MoTaTiW (F-43m), neutral molybdenum-on-tungsten antisite (Mo<sub>W</sub>), 32-atom cell
functional: DFT (LDA)
density of states within about 0.4 eV of the Fermi level: 1.195 states/eV per atom

HgCoC4N4S4 (I-4), B substituting for C, 12.5% B
functional: r2SCAN50
remark: doubtful
calculated widest gap near the Fermi level: 4.789 eV

SiO<sub>2</sub> (silica) (P6<sub>3</sub>22), bromine incorporated on the oxygen sublattice (Br<sub>O</sub>) (site 1 of 2), 1 in 24
functional: evGW0@r2SCAN
calculated widest gap near the Fermi level: 4.303 eV
calculated gap between filled and empty levels: 3.787 eV
experiment: undoped SiO2 (quartz, P3121): band gap = 9.0 eV (approximate)

(010) Ga<sub>2</sub>PtY<sub>2</sub> surface (C2/m), 6.4 Å film
functional: r2SCAN+D3(BJ)
surface energy: 1.78 J/m2